NaInS₂ (R3̄m, rhombohedral), (011̄2) slab, outermost layer S, subsurface NaIn / r²SCAN / occupied surface-state level above the bulk VBM 0.43 eV / directionally averaged tensile surface stress 0.5 N/m